MnFe3Co [I4mm] was studied in LDA, where its density of states within about 0.4 eV of the Fermi level equals 1.272 states/eV per atom, its spin polarisation near the Fermi level equals 2.48 % and its largest spin moment on one atom equals 2.434 μB.
Within AM05, HfNbCSn [P-3m1] is found to have a density of states within about 0.4 eV of the Fermi level of 0.392 states/eV per atom.
Within r2SCAN+SOC, SrCa7 [Fm-3m] is found to have a density of states within about 0.4 eV of the Fermi level of 1.101 states/eV per atom.
Tungsten at the tantalum position (W_Ta) (site 3 of 3) in Ta5V2C7 [R-3m] (6.67% W doping) was studied in r2SCAN, where its density of states within about 0.4 eV of the Fermi level equals 0.385 states/eV per atom.